Calculated properties

Task: estimate the r2SCAN+rVV10 result for an N atom (bonded to 2 C, and to La of the surface) of intact adsorbed pyridine on hydroxyl-covered hexagonal La2O3(0001) bearing 10.0 OH groups per square nanometer (adsorbed at an areal density of 0.83/nm²) (remark: one of several forms of this termination; the surface is metastable, as it has a lower form).
Answer: bond length N-C 1.34 Å, bond length N-La (to the surface) 2.94 Å and height above the adsorbate-free surface's top heavy atom 1.2 Å

Q: What does r2SCAN+rVV10 give for an N atom (bonded to 3 C and Al) of intact adsorbed AlH3(NMe3) on bare Rh(111) slab (adsorbed at an areal density of 1.01/nm²) (remark: partly dissociated, with a bond stretched by over 18%)?
A: The bond length N-C is 1.48 Å, the bond length N-Al is 1.98 Å and the height above the adsorbate-free surface's top heavy atom is 3.8 Å.

Q: What does r2SCAN+rVV10 give for an N atom (in C2H6N; bonded to 2 C, and to Ge of the surface) of the adsorbed product of the step Ta(NMe2)5 → Ta(NMe2)4* + NMe2* on clean Ge(100)-p(2×2) with buckled dimers (adsorbed at an areal density of 0.78/nm²) (remark: the product may have lower forms)?
A: The bond length N-C is 1.45 Å, the bond length N-Ge (to the surface) is 1.90 Å and the height above the adsorbate-free surface's top heavy atom is 1.2 Å.

Q: What does r2SCAN+rVV10 give for an N atom (in C6H18N3Sn; bonded to 2 C and Sn) of reacted Sn(NMe2)4 (split into C6H18N3Sn (on Ni and Si) and C2H6N (on Si)) on clean NiSi(010) (Pnma setting, b the shortest axis) (adsorbed at an areal density of 0.44/nm²) (remark: the thin slab distorts; the surface is metastable, as it has a lower form; other products may be lower)?
A: The bond length N-C is 1.45 Å, the bond length N-Sn is 2.07 Å and the height above the adsorbate-free surface's top heavy atom is 4.1 Å.

Task: estimate the r2SCAN+rVV10 result for an N atom (in C6H18N3Sn; bonded to 2 C and Sn, and to Cu of the surface) of reacted Sn(NMe2)4 (split into C6H18N3Sn (on Cu) and C2H6N (on Cu)) on bare Cu(111) slab (adsorbed at an areal density of 0.67/nm²) (remark: other products may be lower).
Answer: bond length N-C 1.47 Å, bond length N-Sn 2.22 Å, bond length N-Cu (to the surface) 2.09 Å and height above the adsorbate-free surface's top heavy atom 2.3 Å